Computed values

At the r2SCAN level, AgCuPtO4 (space group Imma) shows a mean spins by Hirshfeld partitioning (Cu) of 0.36 μB.

At the r2SCAN level, Ni2CoNb (space group Amm2) (remark: The state that began with all its spins parallel has lost its moments, and lies 14 meV per spin above this order in r2SCAN, which is far less than parallel spins do in the model. So its spins don't follow the model, and none of these values can be relied on) shows a mean spins by Hirshfeld partitioning (Co) of 0.95 μB.